{"compound": "MnFeCo2Ni4", "space_group": "Pmm2", "system": "biaxial ε∥ = +1.5%, (001) plane", "method": "MACE-MPA-0 (machine-learned potential)", "mean atomic volume [Å³/atom]": 11}
{"compound": "HgZnSSe", "space_group": "P3m1", "method": "DFT-r2SCAN", "mean atomic volume [Å³/atom]": 24}
{"compound": "CuAu-ordered AlGaAs2", "space_group": "P-4m2", "system": "biaxial ε∥ = +1.5%, (110) plane", "method": "PBE+D3", "mean atomic volume [Å³/atom]": 24}
{"compound": "RbZrFeAs2", "space_group": "I-4m2", "system": "no spin", "method": "DFT-PBEsol", "mean atomic volume [Å³/atom]": 23}